DFT results

R-3m Y2C(0001) on R-3m KTbS2(10-14)
functional: r2SCAN+rVV10
remark: this method failed a lab check: work of separation
interfacial work of separation: 0.833 J m⁻²

Im-3m Li(110) on C2/m TaSb2(20-1)
functional: r2SCAN+rVV10
interfacial work of separation: 1.86 J m⁻²
shortest interfacial contact distance: 2.66 Å
work function difference (Li minus TaSb₂): -1.68 eV

Be/Ge (111)
functional: r²SCAN
energy per unit interface area: 1.32 J m⁻²

NbN (101̄0) (P6̄m2)/LiNbO₂ (0001) (P6₃/mmc) interface
functional: r2SCAN+rVV10
shortest interfacial contact distance: 1.99 Å
interfacial dipole energy: 3.82 eV

a-Hf₀.₇Sc₀.₃O₁.₁₃N₀.₄₈/GaN insulator-semiconductor interface
functional: r²SCAN
remark: a learned potential made the glass
mass density of the insulator: 8.12 g/cm3
insulator's high-frequency relative permittivity ε∞: 5.14

Hf3NiSi3 (space group C2/m)
functional: r²SCAN
B0: 170 GPa

Pd (100) (Fm3̄m)/BaAl₂Te₄ (100) (P4/nbm) interface
functional: r2SCAN+rVV10
remark: this method failed a lab check: work of separation
interfacial work of separation: 2.17 J m⁻²

ZnAs (010) (Pbca)/SrTiO₃ (110) (Pm3̄m) interface
functional: r2SCAN+rVV10
interfacial work of separation: 0.450 J m⁻²
shortest interfacial contact distance: 1.82 Å
interfacial dipole energy: 0.0369 eV

Mo₃Ge/SiGe (110)
functional: r2SCAN with HSE06 band edges
φBn: 0.609 eV
φBp: 0.426 eV

NbN (100) (Fm3̄m)/K₂HgO₂ (001) (I4/mmm) interface
functional: r2SCAN+rVV10
shortest interfacial contact distance: 2.97 Å
interfacial dipole energy: 1.09 eV

L12 Fe₃Ga (space group Pm3̄m, No. 221)
functional: r²SCAN
theoretical Eg: 0.00 eV

In (101) (I4/mmm)/Cr₂AlC (101̄0) (P6₃/mmc) interface, fit 4
functional: r2SCAN+rVV10
interfacial work of separation: 1.74 J m⁻²
shortest interfacial contact distance: 2.36 Å
work function difference (In minus Cr₂AlC): -0.458 eV